formula & space group & system & functional & remark & result \\
\hline
MgGa2GeN4 & I-42m & - & r2SCAN meta-GGA & signs depend on the cell's orientation & ions' part of the Pockels coefficient (r41) -0.69 pm/V; ions' part of the Pockels coefficient (r63) -0.76 pm/V \\
Cd$_2$MnI$_6$ & P$\bar{3}$1m & - & r²SCAN with spin–orbit coupling & - & orbital moments (spins along [0.94 0 1], Mn) 0.026 μB; orbital moments (spins along [−0.94 0 1], Mn) 0.026 μB \\
Co$_3$Ru & P$\bar{6}$m2 & - & r2SCAN meta-GGA & - & highest phonon frequency 282 cm-1; mean phonon frequency 185 cm-1; Debye temperature of the mean phonon frequency 356 K; widest phonon gap 0 cm-1; zero point energy 34.5 meV/atom \\
Zr$_2$AuGa & P4/mmm & - & r2SCAN meta-GGA & - & quadrupole coupling size (Au) 225 MHz; highest NQR line (Au) 112 MHz \\
Si(111) with a NiSi$_2$(111) overlayer & - & - & r²SCAN+rVV10 & - & interface dipole 0.07 eV \\
V6FeRu & Cmmm & - & r²SCAN with spin–orbit coupling & - & orbital moments (spins along a, Fe) 0.029 μB; orbital moments (spins along c, Fe) 0.028 μB; orbital moments (spins along c, Ru) 0.006 μB \\
TiVMn2 & P4/mmm & - & r2SCAN meta-GGA & - & elastic constant (C13) -6.0 GPa; elastic constant (C33) 74.9 GPa \\
Na$_2$SrV$_4$O$_{12}$ & P4/nbm & 300 K & r2SCAN meta-GGA & - & frequency below which heat is carried in 100 nm grains (90%) 309 cm-1 \\